Computed values

Task: estimate the PBEsol result for Pd2NiSn (Pmmn).
Answer: density of states within about 0.2 eV of the Fermi level 0.498 states/eV per atom

Q: What does optB88-vdW give for ZrMoN2 (P-3m1) (ordered P-3m1 structure with 62% unlike-atom pairs)?
A: The computed band gap is 0.00 eV.